First-principles data

Mg2FeGa3 in P63/mmc
functional: MACE-MPA-0 (machine-learned potential)
remark: without LO-TO splitting
highest zone-center phonon frequency: 258 cm⁻¹

Sc5GeSe3S2 in No. 8
functional: DFT (LDA)
remark: doubtful: it includes the strain energy of another functional's geometry
formation energy: -1.78 eV per atom

Y4N2Te3 in No. 12, (010) surface plane, 8.1 Å film
functional: DFT-HSE06
calculated band gap: 1.98 eV

Zr2Ge in I4/mcm, (101) surface, 8.3 Å film
functional: DFT-PBEsol
surface energy: 2.06 J/m²

Pt4MoW in No. 123
functional: PET-OMAD-S (machine-learned potential)
shear modulus (Hill average): 108.4 GPa
Young's modulus (Hill average): 286.9 GPa
elastic constant C11: 442.7 GPa
elastic constant C12: 149.1 GPa
elastic constant C13: 212.9 GPa
elastic constant C33: 406.6 GPa

Ga2GeBi in No. 122, (110) surface plane, 10.6 Å film
functional: DFT-HSE06
work function: 4.52 eV

SnSb3 in R-3m, (0001) surface, 11.0 Å film
functional: DFT-r2SCAN
mean distance to the nearest neighbour: 2.883 Å
distance between the film's outermost nuclei: 9.411 Å
shortest distance between two atoms: 2.848 Å

Ge8SSe2Te5 in Pm
functional: DFT-HSE06
calculated widest gap near the Fermi level: 0.593 eV
calculated gap between filled and empty levels: 0.593 eV

ZrHfCa2Sb4 in No. 10
functional: rSCAN
density of states within about 0.4 eV of the Fermi level: 0.214 states/eV per atom

B3P2N in No. 63
functional: r2SCAN+rVV10
volume: 13.5 Å³ per atom

MoNbTaP3 in No. 8, (010) surface plane, 8.2 Å film
functional: HSE03+SOC
remark: doubtful: it includes the strain energy of another functional's geometry
surface energy: 2.65 J/m²

WCrInScO8 in No. 156
functional: DFT-PBEsol
volume: 16.9 Å³ per atom

FeMnLaSi2 in No. 119, (100) surface plane, 5.9 Å film
functional: DFT-HSE06
density of states within about 0.2 eV of the Fermi level: 0.395 states/eV per atom
spin polarisation near the Fermi level: 28.29 %
largest spin moment on one atom: 3.977 μB

Mn2NbGe in Ama2
functional: PET-OMat-S (machine-learned potential)
shear modulus (Hill average): 55.98 GPa
Young's modulus (Hill average): 145.1 GPa
highest zone-centre vibration of the computed cell: 299.8 cm⁻¹
energy of mixing from Mn3Ge and Nb3Ge in the Pm-3n structure: 24.35 meV/atom
Poisson's ratio (Hill average): 0.296
longitudinal speed of sound in a polycrystal: 4.819 km/s

Ca3Sb2P in No. 173
functional: DFT-HSE06
remark: doubtful: it includes the strain energy of another functional's geometry
formation energy: -1.01 eV per atom

Ti3HfC2As2 in No. 156, tantalum replacing titanium (Ta_{Ti}) (site 1 of 3), 1 in 12
functional: SOGGA11
density of states within about 0.4 eV of the Fermi level: 0.547 states/eV per atom